Simulation summary

According to PBEsol, V_Ti-mediated Ru_Ti diffusion in C54-TiSi₂ (path: the lowest for long-range travel along one line) (remark: a rival form or path lies close; not checked against measurements) has a migration volume (positive if pressure raises the barrier) of 8.6 Å³, a slope of the migration barrier with tensile biaxial strain in the (001) plane of -127 meV/% and a slope of the migration barrier with tensile strain under uniaxial stress along [100] of -61 meV/%.